First-principles data

We ran r2SCAN meta-GGA on ordered Sn0.375Si0.125Ge0.5 in #8 and found that its distance from germanium to the closest atom in its first coordination shell is 2.473 angstrom and its longest Ge–neighbour distance in the first coordination sphere is 2.658 angstrom.
When K2GeBr4 in C2/m is calculated with r2SCAN meta-GGA, the distance from germanium to the closest atom in its first coordination shell is 2.794 angstrom and the longest Ge–neighbour distance in the first coordination sphere is 2.850 angstrom.
When Cu2 Ge1 Hg1 S1 Se1 Te2 in #8 is calculated with r2SCAN meta-GGA, the distance from germanium to the closest atom in its first coordination shell is 2.289 angstrom and the longest Ge–neighbour distance in the first coordination sphere is 2.602 angstrom.
We ran r2SCAN meta-GGA on A15 triniobium germanide (-0.75% uniaxial strain parallel to [110]) (remark: doubtful: the cells may differ in a second way, such as a distortion that only some of them made, so their differences needn't come from the stated change) and found that its distance from germanium to the closest atom in its first coordination shell is 2.872 angstrom.
We ran r2SCAN meta-GGA on W3SiGe5 in C2 and found that its distance from germanium to the closest atom in its first coordination shell is 2.606 angstrom and its longest Ge–neighbour distance in the first coordination sphere is 2.787 angstrom.
We ran DFT (PBEsol) on Ge4 S4 Se1 Sn2 Te1 in #8 and found that its distance from germanium to the closest atom in its first coordination shell is 2.588 angstrom and its longest Ge–neighbour distance in the first coordination sphere is 2.922 angstrom.